First-principles data

Compound	Symmetry	System	Functional	Remark	Result
a-Si3N4 with 4.3 F/nm² and 4.3 NH/nm²	-	surface N atom (bonded to H and 2 Si, and to Hf of the adsorbate; 0.8 Å below the adsorbate-free surface's top heavy atom) beside intact adsorbed HfCl4, adsorbed at an areal density of 0.86/nm²	r²SCAN on r²SCAN+rVV10 geometries	one small patch, and a learned potential made the glass; the surface is metastable, as it has a lower form	ground-state QTAIM charge of N -1.95 e; Bader charge of N with the core hole (hole charge included) -1.59 e
wurtzite aluminium nitride	P6_3mc	(B_Al–Y_Al) defect complex, charge state 0	DFT-r2SCAN	-	N Bader charge (one atom, 1.1 Å from the defect center) -2.27 e; N Bader charge (one atom, 2.1 Å from the defect center) -2.28 e; q_Bader(Al) averaged over 2 atoms 2.6 Å from the defect center 2.39 e; q_Bader(N) averaged over 2 atoms 2.6 Å from the defect center -2.35 e; q_Bader(N) averaged over 2 atoms 3.0 Å from the defect center -2.27 e; q_Bader(Al) averaged over 2 atoms 3.0 Å from the defect center 2.39 e
pristine GaN (10-10) facet	-	surface N atom (bonded to H and 3 Ga; level with the adsorbate-free surface's top heavy atom) beside reacted iPrOH (split into C3H7O (on Ga) and H (on N)), adsorbed at an areal density of 1.01/nm²	r²SCAN on r²SCAN+rVV10 geometries	other products may be lower	ground-state QTAIM charge of N -1.51 e; Bader charge of N with the core hole (hole charge included) -1.33 e